Simulation summary

OH-terminated α-cristobalite SiO2(101) with 4.9 OH nm⁻² as single silanols, reaction Y-O-H* + ZrCl4 → Y-O-ZrCl3* + HCl (next cycle's ligand exchange; following O-H* + YCp3 → O-Y(C5H5)2* + CpH and then O-Y(C5H5)2* + H2O → O-Y(C5H5)(OH)* + CpH and then O-Y(C5H5)(OH)* + H2O → O-Y(OH)2* + CpH; the grafted Y is bonded to three O and one OH of the surface), 1.63 nm² cell by HSE06-D3(BJ)//r²SCAN+rVV10 (remark: not checked against measurements; a surface group had already gained or lost an atom, unlike in the equation; the starting fragment isn't quite the equation's) => E(separated products) − E(separated reactants) -0.77 eV, reaction energy ΔE at the best site sampled, with reactants and products at infinite separation -0.93 eV, energy of reaction with all products still adsorbed, relative to the isolated reactants -1.41 eV, ΔE for desorption of the volatile product 0.64 eV
cyclo[CCCHCHCH](ads) → CCHCHCHC(ads) on Rh(100) by rev-vdW-DF2 (remark: not checked against measurements) => surface reaction energy ΔE, each adsorbate in its own cell -0.73 eV
Ir(CO)3* → Ir(CO)2* + CO* on Ir(100) by r²SCAN+rVV10//rev-vdW-DF2 (remark: this method puts whole depositions too far uphill) => surface reaction energy ΔE, each adsorbate in its own cell -0.27 eV
H2O* + O* -> 2 OH* on Mo(110), O precoverage 8.0 per nm², 1.12 nm² cell by r²SCAN+rVV10//rev-vdW-DF2 (remark: not checked against measurements) => surface reaction energy ΔE, each adsorbate in its own cell -0.31 eV
Hf(NH3)Br3* dissociation into HfBr3* and NH3* on the Hf/N-terminated HfN(100) surface by RPBE//rev-vdW-DF2 (remark: this method puts whole depositions too far uphill) => surface reaction energy ΔE, each adsorbate in its own cell 0.16 eV
amorphous Y2Si2O7 network, reaction Si-O + HF → Si-F + H-O of one molecule with one Si-O bond, at one 1.64 Å bond picked as typical, with the attacked Si bonded to 4 O, and the leaving O to 2 Si at an angle of 134° to the bond by r²SCAN on r²SCAN+rVV10 geometries (remark: the same calculation in r2SCAN+rVV10 missed its lab check on reaction energies; a learned potential made the glass; the search is unsure in glasses with a metal) => ΔrE relative to the infinitely separated molecule and glass, negative if exoergic 0.71 eV
elementary step AlI3(ads) + CuI(ads) → AlI4(ads) + Cu(ads) on η2-CuAl(001) (Al/Cu termination, axes b < c < a) by RPBE//rev-vdW-DF2 (remark: this method puts whole depositions too far uphill) => surface reaction energy ΔE, each adsorbate in its own cell 0.67 eV
Ni(111) with 4.8 Cl per nm² on its terrace, etch step *NiCl + *Cl → NiCl2(g) (the Ni is an adatom, and takes Cl from the terrace), 0.83 nm² cell by RPBE//r²SCAN+rVV10 (remark: not checked against measurements; another form of the site takes a further ligand with no barrier) => energy of reaction to the adsorbed products, desorption energy not included -0.25 eV, reaction energy to the adsorbed product in its lowest form found -0.50 eV
otherwise bare AlAs(110), reaction In(CH3)2* → InCH3* + CH3* (decomposition of an adsorbed fragment; the group's CH3 moves to a surface Al atom that is three or more bonds from its site, and its In atom bonds to a surface As atom that is two bonds from its site) at two bonded surface atoms (Al-CH3 and As-In(CH3)2), 1.36 nm² cell by rev-vdW-DF2//r²SCAN+rVV10 (remark: not checked against measurements) => reaction energy ΔE 0.02 eV, reaction energy to the product, at the best site found -0.38 eV
amorphous InGaZnO4 network, reaction Zn-O + NH3 → Zn-NH2 + H-O of one molecule with one Zn-O bond, at one 1.97 Å bond picked for a low transition state, with the attacked Zn bonded to 5 O, and the leaving O to 2 Zn, 1 Ga and 1 In at angles of 91°, 104° and 148° to the bond by r²SCAN on r²SCAN+rVV10 geometries (remark: the same calculation in r2SCAN+rVV10 missed its lab check on reaction energies; a learned potential made the glass; other bonds change too; the search is unsure in glasses with a metal; the attacked bond doesn't fully break; includes a lasting rearrangement of the glass) => ΔrE relative to the infinitely separated molecule and glass, negative if exoergic 0.05 eV
the reaction CH3C(O)CHC(CH2)O* → CH3CCHC(CH2)O* + O* on Al/Cu-terminated θ-CuAl2(101) by optB88-vdW//rev-vdW-DF2 (remark: not checked against measurements) => surface reaction energy ΔE, each adsorbate in its own cell -1.05 eV
dissociation of adsorbed N(CH3)3 into CH3N(CH2)CH3* and H* on Al-terminated Ni2Al3(10-11) by rev-vdW-DF2 (remark: not checked against measurements) => surface reaction energy ΔE, each adsorbate in its own cell -0.57 eV
surface reaction Mo(NH)Br4(ads) → Mo(HBr)NBr3(ads) on Mo/N-terminated β-Mo2N(001) by RPBE//rev-vdW-DF2 (remark: this method puts whole depositions too far uphill) => surface reaction energy ΔE, each adsorbate in its own cell 1.24 eV
Si(111), with one Cl on each top Si atom, etch step (*Si)3SiCl + Br2(g) → (*Si)2SiBrCl + *SiBr (Br2 breaking the Si-Si back bond), 1.15 nm² cell by ωB97M-V//r²SCAN+rVV10 (remark: not checked against measurements; a ligand bridges two atoms, which the equation doesn't show; other bonds change too) => reaction energy ΔEr from the isolated reactants to the product 2.52 eV
surface reaction SiH2Cl2* → SiH2Cl* + Cl* over NiSi(111) (Ni/Si termination) at an iPr-dad coverage of 0.6 per nm², 1.54 nm² cell, iPr-dad: 1,4-diisopropyl-1,4-diazabutadiene by optB88-vdW//rev-vdW-DF2 (remark: not checked against measurements) => surface reaction energy ΔE, each adsorbate in its own cell -1.41 eV
CH2NH2* → CH2* + NH2* on D0₂₃ ZrAl3(110) (Al-terminated) by RPBE//rev-vdW-DF2 (remark: not checked against measurements) => surface reaction energy ΔE, each adsorbate in its own cell -1.17 eV